Q: What does r2SCAN give for platinum dioxide (Pnma)?
A: The density is 11.17 g/cc, the energy relative to the most stable decomposition products is 39 meV per atom and the cohesive energy E$_{c}$ is 4.37 eV per atom.
Experimentally, PtO2 (phase not stated) has a density of 10.2 g/cm³ (298 K).

Q: What does r2SCAN give for ScCo$_{3}$B (Pm$\bar{3}$m)?
A: The average volume per atom is 11 Å3/atom.